Calculated properties

1. cubic Au4Al5Ga3 in No. 215, neutral Al-site vacancy (site 2 of 3), 24-atom cell, from the pure elements: PBE (remark: doubtful) formation energy 1.05 eV
2. triclinic PbCdTe2 in No. 1, neutral Cd-site vacancy (site 3 of 3), 24-atom cell, from the pure elements: PBEsol formation energy 1.49 eV
3. rhombohedral In2Ga2AlAs5 in No. 160, neutral As on the Ga site (site 2 of 2), 40-atom cell, from the pure elements: r2SCAN+D3(BJ)-ATM (remark: doubtful: it includes the strain energy of another functional's geometry) formation energy 1.92 eV
4. hexagonal SnMo3S8 in No. 187, neutral S on the Mo site (site 2 of 2), 36-atom cell, from the pure elements: MACE-MPA-0 (machine-learned potential) (remark: doubtful: it includes the strain energy of another functional's geometry) formation energy 5.25 eV
5. triclinic GeSi2 in No. 2, neutral Ge on the Si site (site 4 of 4), 24-atom cell, Ge-rich: optB86b-vdW (remark: doubtful: it includes the strain energy of another functional's geometry) formation energy 0.07 eV
6. 8H-ZnS, neutral Zn-site vacancy (site 2 of 4), 48-atom cell, S-rich: PBEsol (remark: doubtful) formation energy 2.47 eV
7. wurtzite InAs, neutral As self-interstitial, 36-atom cell, As-rich: PBEsol formation energy 2.20 eV
8. monoclinic Ge3SiO8 in No. 3, neutral Ge-site vacancy (site 2 of 3), 24-atom cell, from the pure elements: PBEsol formation energy 10.90 eV
9. enargite-type Cu3PS4, neutral Cu-site vacancy (site 1 of 2), 32-atom cell, from the pure elements: PET-OMat-S (machine-learned potential) formation energy 0.16 eV
10. monoclinic Sn2Ge3SiN8 in No. 8, neutral N-site vacancy (site 5 of 6), 28-atom cell, from the pure elements: PBEsol formation energy 1.97 eV
11. TiMo2ReS8 in Pmm2, neutral S-on-Mo antisite (site 2 of 2), 24-atom cell, from the pure elements: r2SCAN (remark: doubtful: it includes the strain energy of another functional's geometry) formation energy 4.98 eV
12. delafossite CuRhO2 in No. 166, neutral O-site vacancy, under +3% of biaxial strain in the (0001) plane, 28-atom cell, from the pure elements: PBE (remark: doubtful: it includes the strain energy of another functional's geometry) formation energy 2.18 eV
13. trigonal W4S3Se5 in No. 156, neutral Se on the W site (site 3 of 4), 36-atom cell, from the pure elements: MACE-MPA-0+D3(BJ) (machine-learned potential) formation energy 4.22 eV
14. trigonal Mo2SSe3 in No. 156, neutral S-site vacancy, 24-atom cell, from the pure elements: MACE-MPA-0+D3(BJ) (machine-learned potential) formation energy 3.33 eV
15. monoclinic CsH2PO4 in No. 11, neutral Cs-site vacancy, 32-atom cell, from the pure elements: MS2 (remark: doubtful: it includes the strain energy of another functional's geometry) formation energy 5.32 eV
16. rhombohedral GaAl5N6 in No. 146, neutral Al-site vacancy (site 3 of 3), 48-atom cell, from the pure elements: revPBE+D3(BJ) (remark: doubtful: it includes the strain energy of another functional's geometry) formation energy 9.42 eV
17. orthorhombic Y3ScIn2N6 in No. 47, neutral N-site vacancy (next to 4 In and 2 Y), 24-atom cell, from the pure elements: r2SCAN formation energy 1.72 eV
18. trigonal NbGe2 in No. 153, neutral Nb on the Ge site, 27-atom cell, Nb-rich: WC (remark: doubtful: it includes the strain energy of another functional's geometry) formation energy 0.90 eV
19. Nb, neutral single vacancy, 32-atom cell, from the pure elements: PET-OMat-S (machine-learned potential) formation energy 2.65 eV [experimental value: Nb (bcc, Im-3m): vacancy formation energy = 2.75 eV]
20. Li6ZnCl8 in Fm-3m, neutral F interstitial, 30-atom cell, from the pure elements: SevenNet-0 (machine-learned potential) formation energy -0.66 eV
21. trigonal Hf2S3Se in No. 156, neutral Se-site vacancy, 24-atom cell, from the pure elements: r2SCAN+D3(BJ)-ATM formation energy 4.04 eV
22. tetragonal LiAlSi in No. 129, neutral Li on the Al site, 24-atom cell, from the pure elements: r2SCAN (remark: doubtful) formation energy 0.03 eV
23. trigonal IrCo2 in No. 164, neutral interstitial H atom, 27-atom cell, Ir-rich: PBEsol (remark: not the ground state) formation energy -0.29 eV
24. Zr2Ir in I4/mcm, neutral Zr-on-Ir antisite, 24-atom cell, Zr-rich: r2SCAN formation energy 1.22 eV
25. HfZrO4 in Cmmm, neutral O interstitial, 24-atom cell, from the pure elements: PBE (remark: doubtful: it includes the strain energy of another functional's geometry) formation energy 1.51 eV
26. zinc-blende InP in F-43m, neutral P vacancy, 32-atom cell, P-rich: r2SCAN formation energy 3.19 eV
27. trigonal Cd2STe in No. 156, neutral Cd-site vacancy (next to 3 S and 1 Te), 36-atom cell, from the pure elements: LDA formation energy 2.33 eV
28. monoclinic SnSi4C5 in No. 8, neutral C-site vacancy (site 3 of 5), 30-atom cell, from the pure elements: r2SCAN (remark: doubtful: it includes the strain energy of another functional's geometry) formation energy 5.09 eV
29. monoclinic CoPt3Si4 in No. 6, neutral Si-site vacancy (next to 1 Co and 5 Pt), 32-atom cell, from the pure elements: PBE formation energy 1.75 eV
30. orthorhombic TiSi2O6 in No. 21, neutral Si on the Ti site, 36-atom cell, from the pure elements: r2SCAN formation energy 0.85 eV
31. tetragonal BiCuSeO in No. 129, neutral Cu-site vacancy, 32-atom cell, from the pure elements: PBE formation energy 0.12 eV
32. monoclinic InGaAl4N6 in No. 8, neutral Al-site vacancy (site 3 of 4), 24-atom cell, from the pure elements: SevenNet-l3i5 (machine-learned potential) formation energy 9.24 eV